Computed values

Within rev-vdW-DF2, the band of the antisymmetric Si-H stretch of SiH2 bonded to Ge and Si (mixed with the Si-H stretch of SiH2 bonded to Si; one mode per cell) at the reacting site after the step Si2H6(g) → Si2H5* + H* (at the two atoms of one dimer (bare Si and bare Ge)) on clean Si(001)-2×1 (2.4 nm² cell) (remark: the product may have lower forms) is found to have an average length of the bonds undergoing the stretching vibration of 1.496 Å.